Computed values

| compound | symmetry | theory | computed electronic band gap [eV] |
|---|---|---|---|
| AlClSe | No. 62 | hybrid DFT (HSE06) | 4.61 |